Simulation summary

* SiO2 in C2, neutral O vacancy (site 3 of 5), 24-atom cell: DFT (PBE) mean outward shift of the defect site's first shell of neighbours -0.212 Å, largest shift of a host atom 0.388 Å
* MgSnN2 in P-6m2, neutral Sn vacancy, 32-atom cell: DFT (PBEsol) mean outward shift of the defect site's first shell of neighbours 0.103 Å, largest shift of a host atom 0.146 Å
* Sc4IrCuAl2 intermetallic in No. 166, neutral scandium-site vacancy (V_Sc) (next to 4 Al, 3 Cu and 1 Ir), 32-atom supercell under +0.5% (0001) biaxial strain ({111} of the parent cubic lattice): DFT (PBE) mean outward shift of the defect site's first shell of neighbours -0.576 Å, largest shift of a host atom 1.004 Å
* A15 Zr3Sn in No. 223, neutral zirconium-site vacancy (V_Zr), 32-atom simulation cell: DFT (PBEsol) mean outward shift of the defect site's first shell of neighbours -0.012 Å, largest shift of a host atom 0.256 Å
* hafnium tantalum niobium carbide (Hf2TaNbC4) in No. 10, neutral tantalum on the niobium site (Ta_Nb), 32-atom simulation cell: DFT (PBE) mean outward shift of the defect site's first shell of neighbours -0.011 Å, largest shift of a host atom 0.011 Å
* molybdenite (MoS2) in No. 194, neutral molybdenum-site vacancy (V_Mo), 24-atom simulation cell: rev-vdW-DF2 mean outward shift of the defect site's first shell of neighbours -0.008 Å, largest shift of a host atom 0.033 Å
* LiPd intermetallic in No. 187, neutral palladium-site vacancy (V_Pd), 36-atom simulation cell: DFT (PBEsol) mean outward shift of the defect site's first shell of neighbours -0.025 Å, largest shift of a host atom 0.064 Å
* cobalt nickel silicide (CoNi2Si6) in No. 164, neutral cobalt on the silicon site (Co_Si) (next to 3 Co, 1 Ni and 6 Si), 36-atom simulation cell: DFT (PBEsol) mean outward shift of the defect site's first shell of neighbours -0.013 Å, largest shift of a host atom 0.102 Å
* K2GeF6 in P-3, neutral K vacancy, 27-atom cell: r2SCAN meta-GGA mean outward shift of the defect site's first shell of neighbours 0.041 Å, largest shift of a host atom 0.143 Å
* GeSiN2O in Cm, neutral O vacancy (next to 2 Si), 30-atom cell: DFT (PBE) mean outward shift of the defect site's first shell of neighbours -0.227 Å, largest shift of a host atom 0.234 Å
* Ge2SiN4 in No. 160, neutral silicon-site vacancy (V_Si) (6-fold site), 28-atom simulation cell: DFT (PBE) mean outward shift of the defect site's first shell of neighbours 0.139 Å, largest shift of a host atom 0.153 Å
* matlockite-type BaFCl in P4/nmm, neutral Cl vacancy, 24-atom cell: r2SCAN meta-GGA mean outward shift of the defect site's first shell of neighbours -0.008 Å, largest shift of a host atom 0.021 Å
* W3Ge2Si4 in Fmm2, neutral Si vacancy (next to 5 Si and 5 W), 27-atom cell: DFT (PBEsol) mean outward shift of the defect site's first shell of neighbours -0.010 Å, largest shift of a host atom 0.165 Å
* LiH in Fm-3m, neutral H vacancy, 54-atom cell: DFT (PBEsol) mean outward shift of the defect site's first shell of neighbours 0.053 Å, largest shift of a host atom 0.053 Å
* BiSbSe2Te in No. 160, neutral antimony on the tellurium site (Sb_Te), 35-atom simulation cell: r²SCAN+D3(BJ) mean outward shift of the defect site's first shell of neighbours -0.073 Å, largest shift of a host atom 0.147 Å
* indium gallium aluminum oxide (InGa2AlO6) in No. 146, neutral indium-site vacancy (V_In), 40-atom simulation cell: DFT (PBEsol) mean outward shift of the defect site's first shell of neighbours 0.108 Å, largest shift of a host atom 0.329 Å
* zinc aluminum carbide (ZnAl3C3) in No. 160, neutral zinc-site vacancy (V_Zn), 28-atom simulation cell: DFT (PBEsol) mean outward shift of the defect site's first shell of neighbours 0.116 Å, largest shift of a host atom 0.475 Å
* titanium osmium phosphide (TiOsP) in No. 157, neutral phosphorus-site vacancy (V_P) (next to 3 Os and 6 Ti), 27-atom simulation cell: r2SCAN meta-GGA mean outward shift of the defect site's first shell of neighbours -0.131 Å, largest shift of a host atom 0.308 Å
* HfNbN2 in P3m1, neutral N vacancy, 36-atom cell: DFT (PBEsol) mean outward shift of the defect site's first shell of neighbours 0.011 Å, largest shift of a host atom 0.081 Å
* Cs2NaAsO4 in No. 11, neutral arsenic-site vacancy (V_As), 32-atom simulation cell: DFT (PBEsol) mean outward shift of the defect site's first shell of neighbours -0.344 Å, largest shift of a host atom 0.835 Å
* gallium aluminum nitride (GaAl7N8) in No. 6, neutral nitrogen-site vacancy (V_N) (site 3 of 8), 32-atom simulation cell: DFT (PBEsol) mean outward shift of the defect site's first shell of neighbours -0.023 Å, largest shift of a host atom 0.077 Å
* beta-BiI, neutral iodine on the bismuth site (I_Bi) (3-fold site), 24-atom simulation cell: PBE+D3(BJ) mean outward shift of the defect site's first shell of neighbours 0.136 Å, largest shift of a host atom 0.655 Å
* Sn2S2SeTe in No. 156, neutral tin-site vacancy (V_Sn) (next to 3 S and 3 Te), 24-atom simulation cell: PBE+D3(BJ) mean outward shift of the defect site's first shell of neighbours -0.188 Å, largest shift of a host atom 0.869 Å
* In3GaP4 in P-4m2, neutral P vacancy (next to 4 In), under +1.6% of biaxial strain in the (001) plane (on the ordered crystal's own axes), 32-atom cell: DFT (PBE) mean outward shift of the defect site's first shell of neighbours -0.186 Å, largest shift of a host atom 0.201 Å